## hexagonal AgAl4 in P-6m2, lead incorporated on the silver sublattice, Pb doping level: 16.7%
PBE results
density of states within about 0.4 eV of the Fermi level: 0.369 states/eV per atom

## orthorhombic Ta3NbC4 in Cmmm
vdW-DF results
density of states within about 0.4 eV of the Fermi level: 0.328 states/eV per atom

## TaMoSe3Te in P3m1, Nb substituting for Mo, 1 in 4
optB88-vdW results
remark: doubtful
density of states within about 0.4 eV of the Fermi level: 0.567 states/eV per atom

## Fe6AlInC2 in Fm-3m
PBE results
density of states within about 0.4 eV of the Fermi level: 0.959 states/eV per atom
spin polarisation near the Fermi level: -39.28 %
largest spin moment on one atom: 1.089 μB

## trigonal Ti2Se3Te in P3m1
rev-vdW-DF2 results
density of states within about 0.4 eV of the Fermi level: 0.601 states/eV per atom

## MnFe2NiB2 in Fmm2
r2SCAN results
density of states within about 0.4 eV of the Fermi level: 0.483 states/eV per atom
spin polarisation near the Fermi level: -25.39 %
largest spin moment on one atom: 2.856 μB

## orthorhombic LaAu in Cmcm, neutral hydrogen interstitial defect, biaxially strained by -0.5% in the (001) plane, cell of 24 atoms
PBEsol results
density of states within about 0.4 eV of the Fermi level: 0.786 states/eV per atom

## Mo3Fe3Ge2 in Pmmm
rSCAN results
density of states within about 0.4 eV of the Fermi level: 0.639 states/eV per atom
spin polarisation near the Fermi level: -6.42 %
largest spin moment on one atom: 2.788 μB

## orthorhombic VNbO4 in Imm2, fluorine incorporated on the oxygen sublattice (next to 1 Nb and 2 V), F doping level: 6.25%
PBEsol results
remark: doubtful: the average over energy may be far from the value at the Fermi level itself, and can even change the other way
density of states within about 0.4 eV of the Fermi level: 0.315 states/eV per atom
spin polarisation near the Fermi level: 56.57 %

## hexagonal WCr2P3 in P-6m2, iron incorporated on the chromium sublattice, 1 of 8 replaced
PBEsol results
density of states within about 0.4 eV of the Fermi level: 0.555 states/eV per atom
spin polarisation near the Fermi level: -1.04 %
largest spin moment on one atom: 1.175 μB

## trigonal PbSi5 in P3m1
r2SCAN results
density of states within about 0.4 eV of the Fermi level: 0.123 states/eV per atom

## orthorhombic BaMg14Ga in Amm2, silver incorporated on the magnesium sublattice (site 1 of 7), 1 of 28 replaced
LDA results
density of states within about 0.4 eV of the Fermi level: 0.454 states/eV per atom

## CsMn2P2 in I4/mmm, Cu substituting for Mn, 25% Cu
SCAN results
density of states within about 0.4 eV of the Fermi level: 0.368 states/eV per atom
spin polarisation near the Fermi level: 38.03 %
net spin moment of the cell: 6.024 μB
largest spin moment on one atom: 3.234 μB

## hexagonal TiSeTe in P-6m2
r2SCAN results
density of states within about 0.4 eV of the Fermi level: 0.548 states/eV per atom

## monoclinic W3Mo5N8 in Cm, neutral vacant nitrogen site (site 5 of 6), supercell size: 32 atoms
PBE results
density of states within about 0.4 eV of the Fermi level: 0.419 states/eV per atom

## AuIn2 in Fm-3m
PBEsol results
remark: doubtful
density of states within about 0.4 eV of the Fermi level: 0.316 states/eV per atom